Calculations on Mo on Hf's site in monoclinic HfO2 (P21/c) (net spin 2 μB at charge -2 and 1 μB at charge -3) with HISS (remark: one charge is never the lowest (negative U); the carrier changes its orbital on the way; one charge would lose its carrier to a band; from an extrapolated curve; such barriers missed their lab check, and real ones can be far lower) yield a classical barrier for electron capture at charge state -2 (configuration-coordinate diagram) of 0.41 eV and a Marcus barrier for conduction-band electron capture by the -2 charge state of 0.38 eV.